Simulation summary

tetragonal AuFeCs2F6 (space group P4/mmm, #123) was studied in r2SCAN with spin-orbit coupling, self-consistent, where its self-consistent anisotropy constant K in r2SCAN equals -0.13 MJ/m³ and its self-consistent anisotropy energy per magnetic atom in r2SCAN equals -0.147 meV. Within r2SCAN with spin-orbit coupling, self-consistent, trigonal IrFe2H (space group P-3m1, #164) is found to have a self-consistent anisotropy constant K in r2SCAN of 8.15 MJ/m³ and a self-consistent anisotropy energy per magnetic atom in r2SCAN of 1.031 meV.